Simulation summary

MoRhCo2 (space group P3m1), (11-20) surface plane, slab thickness = 4.0 Å by DFT (LDA) -> electronic DOS in a window of about ±0.2 eV centered on the Fermi energy 1.587 states/eV per atom, spin polarization near the Fermi level -41.26 %, largest local magnetic moment (spin contribution) 1.946 μ_B
Y6RhZn (space group C2/m), silver-on-zinc substitution, 1 out of 4 by HISS -> electronic DOS in a window of about ±0.4 eV centered on the Fermi energy 0.855 states/eV per atom
SrRu2GeP (space group I4mm), calcium-on-strontium substitution, doped with 11.1% calcium by DFT-r2SCAN -> electronic DOS in a window of about ±0.4 eV centered on the Fermi energy 0.431 states/eV per atom
Mg3Y4Ru2 (space group P2/m) by SevenNet-0 (machine-learned potential) (remark: without LO-TO splitting) -> highest phonon wavenumber at q = 0 (without LO–TO splitting) 237 cm^-1
MnNi5 (space group P-62m), (10-10) surface plane, slab thickness = 7.4 Å by optB88-vdW -> vacuum work function 4.2 eV
CaAuGa6 (space group P4/mmm), cadmium-on-gold substitution, 1 out of 4 by DFT-PBEsol -> electronic DOS in a window of about ±0.4 eV centered on the Fermi energy 0.289 states/eV per atom
Sc5NiAg4 (space group P4/mmm), (110) surface, 9.3 Å film by SOGGA -> theoretical Eg 0.0 eV
ZrTi2Sn2Se10, 2D sheet by HSE03 -> EA 5.3 eV